{"formula": "hydroxylated monoclinic HfO2 (-111) facet with 2.3 terminal OH and 2.3 μ-OH groups per nm²", "case": "surface Hf atom (bonded to 6 O, and to O of the adsorbate; 1.7 Å below the adsorbate-free surface's top heavy atom) beside the adsorbed product of the step O-HfCl3* + H2O → O-HfCl2(OH)* + HCl (earlier: HfCl4 binds at O-H and loses Cl as HCl), coverage = 0.76/nm2", "xc": "HSE06 ΔSCF on r2SCAN+rVV10 geometries", "remark": "its lab check passed, but had no case like this; the product may have lower forms; less sure for a transition metal in a compound", "core-level Hf 4f7/2 binding-energy shift (relative to the substrate's own line) [eV]": 0.09}